DFT results

Crystal  Symmetry  System  Theory  Remark  Result
amorphous mixed oxide of indium, gallium and zinc in the atomic proportions 2:1:1  -  O atom (bonded to 2 In, 1 Ga and 1 Zn; 3.33 Å from the defect) at an O vacancy holding one H (charge -1; as H on metal; the missing O was bonded to 3 In and 1 Zn; nearest metals Ga at 1.6 Å, In at 1.7 Å, In at 2.4 Å, Zn at 3.0 Å and In at 3.6 Å)  HSE06 on r²SCAN geometries  such values missed their lab check; a learned potential made the glass; metals trap two of the electrons, and in HSE06 such forms are almost never as stable as charge +1  electric quadrupole coupling constant C_Q of the O-17 nucleus -1.29 MHz
PhEt adsorbed on Ru(10-11)  -  PhEt: ethylbenzene  rev-vdW-DF2  -  shortest C–Ru bond length between adsorbate and surface 2.15 Å; max. C-C bond length (adsorbate) 1.52 Å
amorphous In-Ga-Zn oxide (In:Ga:Zn = 1:1:2)  -  O atom (neighbours Zn at 1.92 Å (which has 4 O), Zn at 2.01 Å (3 O), Zn at 2.07 Å (4 O), Zn at 2.13 Å (4 O); 2.49 Å from the defect) at an O vacancy (charge 0; the missing O was bonded to 1 In and 3 Zn; nearest metals In at 1.6 Å, Zn at 1.8 Å, Zn at 2.3 Å, Zn at 2.4 Å and Ga at 3.6 Å)  LAK on r²SCAN geometries  such values missed their lab check; a learned potential made the glass; the sign means little, as η is near 1  electric quadrupole coupling constant C_Q of the O-17 nucleus 1.60 MHz; electric field gradient asymmetry parameter 0.94
(0001) surface of β-Si3N4 bearing 6.0 NH2 and 6.0 NH per square nanometer  -  band of the symmetric C-H stretch of CH3 bonded to Si (one mode per cell) at the reacting site after the step N-H* + SiMe2(NMe2)2 → N-SiMe(NMe2)2* + CH4, cell area 1.5 nm²  GGA-PBEsol  not checked against measurements; the product may have lower forms  per-cell infrared absorption intensity for light polarized normal to the surface 6.2 km/mol
c-silicon  -  defect pair of a copper interstitial and carbon at a substitutional site, total spin moment of 0 μB in the +1 charge state and 1 μB in the 0 charge state  r²SCAN  one charge is never the lowest (negative U); the pair isn't bound at some charges; such barriers missed their lab check, and real ones can be far lower  Marcus activation energy for electron capture by the defect in charge state +1 0.15 eV
gaseous TiCpCl3  -  name: trichloro(cyclopentadienyl)titanium  ωB97M-V//ωB97X-D3(BJ)  not checked against measurements  vertical IP 9.76 eV; adiabatic IE 9.33 eV; vertical electron affinity EA_v 1.86 eV; adiabatic electron affinity 2.41 eV; VDE of the anion 2.73 eV
gas-phase reaction SnCl2(NHMe2) → SnCl2 + HNMe2  -  -  r²SCAN-D4//PBE0-D3(BJ)  not checked against measurements  ΔH_diss(298 K) of the bond 113.7 kJ/mol
Al-doped Σ13 (510)[001] symmetric tilt grain boundary in fcc Cu  -  Γ = 1/0.98 atoms/nm²  GGA-PBEsol  the same calculation in r2SCAN missed its lab check  E_seg,min (from a bulk Cu substitutional site, negative if bound) -0.25 eV
wurtzite Al0.75Sc0.25N with 2.08% Hf on the cation sublattice and 2.08% C on the anion sublattice  -  fully relaxed, single Al35Sc12HfCN47 SQS, single domain  DFT-LDA  not checked against measurements  e33 2.71 C/m2; e31 -0.81 C/m2; e15 -0.28 C/m2; e31,f piezoelectric coefficient of a substrate-clamped film -2.53 C/m2
rhombohedral indium gallium zinc oxide  R3m  lithium incorporated on the gallium sublattice, ordered structure, -2 charge state  HSE  its small supercell probably lowers the symmetry  d(Li–O) for the 3 closest O atoms 2.01 Å; spring constant along the Li–O axis for each of the 3 nearest O atoms 0.7 eV/Å²; distance between Li and its 4th closest O neighbour 2.04 Å; Li–O stretching force constant for the 4th nearest O atom 0.4 eV/Å²; distance between Li and its 5th closest O neighbour 2.18 Å; Li–O stretching force constant for the 5th nearest O atom -0.6 eV/Å²
outward diffusive transport of O at the mixed Al–Sc termination of Al3Sc(111)  -  O coverage 10.3 atoms/nm² (9 per cell), most weakly bound atom moving from its most stable subsurface site (depth ≤ 2.15 Å) to its most stable surface site, the rest staying adsorbed  RPBE + harmonic transition-state theory on rescaled rev-vdW-DF2 geometries and vibrations  not checked against measurements; the layer reconstructs the surface, and other reconstructions may be lower  log10 of the rate coefficient in 1/s at 200 °C -5.6; log10 of the rate coefficient in 1/s at 300 °C -2.4; log10 of the rate coefficient in 1/s at 400 °C -0.1
H atom transfer from adsorbed CH3CH2CH2 to the Al-terminated RuAl(100) surface, leaving CH3CHCH2*  -  -  harmonic transition-state theory on optB88-vdW//rev-vdW-DF2  the same calculation in rev-vdW-DF2 missed its lab check on barriers  log10 of the forward rate coefficient in s⁻¹ at 200 °C 3.2; log10 of the forward rate coefficient in s⁻¹ at 300 °C 4.9; log10 of the forward rate coefficient in s⁻¹ at 400 °C 6.1; log10 of the site-normalized backward rate constant in s⁻¹ at unit coverages, 300 °C 7.4
amorphous TiO2  -  reaction Ti-O + H2O → Ti-OH + H-O of one molecule with one Ti-O bond, at one 1.92 Å bond picked for a low transition state, with the attacked Ti bonded to 5 O, and the leaving O to 3 Ti at angles of 105° and 114° to the bond  rev-vdW-DF2 on r²SCAN+rVV10 geometries  the same calculation in r2SCAN+rVV10 missed its lab check on reaction energies; a learned potential made the glass; other bonds change too; the search is unsure in glasses with a metal; the attacked bond doesn't fully break  reaction energy relative to the gas-phase molecule and the pristine glass (negative = exothermic) -0.37 eV
elementary step SiHF3* + * → SiF3* + H* on tetragonal MoSi2(112) with Si termination  -  -  optB88-vdW//rev-vdW-DF2  the same calculation in rev-vdW-DF2 missed its lab check  forward activation barrier from the adsorbed reactant 0.68 eV; transition-state energy relative to the gas-phase reactant 0.39 eV
the gas-phase reaction MoOBr4 → MoOBr3 + Br  -  -  rev-vdW-DF2//PBE0-D3(BJ)  not checked against measurements  reaction enthalpy at 298 K 178.6 kJ/mol
amorphous HfO2 film surface with an areal OH density of 6.7/nm²  -  reaction [I]* + HfCl4 → Cl* + [I]HfCl3* at a full inhibitor layer of iodoethane (bound by EtI → C2H5* + I*; 1.7 per nm²), less one molecule per cell,, surface cell area 1.19 nm², p = 10 Pa  transition-state theory on r²SCAN+rVV10  not checked against measurements; one patch of a glass that a learned potential made; with estimated vibrations  log10(A / s⁻¹) for the reaction from the adsorbed state at 250 °C 13.1; log10 of the first-order rate constant for reaction of the adsorbed species, in s⁻¹, at 250 °C -7.6